At the GGA-PBE level, a gallium-for-silicon substitution (site 4 of 4) in triclinic SiO₂ (P1) (1 of 8 replaced) shows a substitution energy E_sub of 5.5 eV.